Simulation summary

Q: What does HSE06 hybrid DFT give for BeZnTe2 in Cm?
A: The Be–neighbour distance averaged over the 4 closest atoms is 2.464 Å.